Calculated properties

Task: estimate the PBEsol+DMFT result for a neutral vacant chromium site (VCr) in tetragonal CrCo₃ (space group P4/mmm, No. 123) (calculated in a cell of 32 atoms).
Answer: maximum long-time d-shell magnetic moment in the paramagnetic phase 1.030 μB and largest instantaneous d-shell moment m_inst 2.402 μB